DFT results

With DFT (r2SCAN), we obtain for TaRuPtCu [F-43m] a permittivity at 633 nm (ε1) of 6.7 and a permittivity at 633 nm (ε2) of 21. Calculations on Li3PrAs2 [P-3m1] with DFT (r2SCAN) yield a mean Bader basin volume (Li) of 3.6 Å³, a mean Bader basin volume (Pr) of 21.6 Å³ and a mean Bader basin volume (As) of 40.1 Å³.